DFT results

r2SCAN gives HfAu4Zn3 in P4/mmm a mean Bader basin volume (Hf) of 12.8 Å³, a mean Bader basin volume (Au) of 21.1 Å³ and a mean Bader basin volume (Zn) of 12.1 Å³.
r2SCAN+rVV10 gives Bi2 Ge2 La5 in Cmce, no. 64 a mean Bader basin volume (La) of 25.6 Å³, a mean Bader basin volume (Ge) of 34.1 Å³ and a mean Bader basin volume (Bi) of 46.3 Å³.
r2SCAN predicts that rock-salt CsF has a mean Bader basin volume (Cs) of 36.1 Å³ and a mean Bader basin volume (F) of 18.1 Å³.
r2SCAN predicts that CaYPt4 in F-43m has a mean Bader basin volume (Ca) of 12.5 Å³, a mean Bader basin volume (Y) of 15.0 Å³ and a mean Bader basin volume (Pt) of 21.1 Å³.
r2SCAN gives the hafnium titanium nitride Hf3TiN in C2/m, no. 12 a mean Bader basin volume (Hf) of 20.8 Å³, a mean Bader basin volume (Ti) of 14.4 Å³ and a mean Bader basin volume (N) of 11.4 Å³.
r2SCAN+rVV10 gives the cesium rubidium vanadium selenide CsRbVSe3 in C2/m, no. 12 a mean Bader basin volume (Cs) of 39.6 Å³, a mean Bader basin volume (Rb) of 29.2 Å³, a mean Bader basin volume (V) of 11.6 Å³ and a mean Bader basin volume (Se) of 42.3 Å³.
r2SCAN gives Li2PdAl intermetallic in F-43m, no. 216 a mean Bader basin volume (Li) of 3.4 Å³, a mean Bader basin volume (Pd) of 34.3 Å³ and a mean Bader basin volume (Al) of 14.8 Å³.
r2SCAN predicts that Al1 C2 Ge1 Hf4 in P-6m2, no. 187 has a mean Bader basin volume (Hf) of 13.6 Å³, a mean Bader basin volume (Al) of 24.1 Å³, a mean Bader basin volume (Ge) of 23.2 Å³ and a mean Bader basin volume (C) of 13.8 Å³.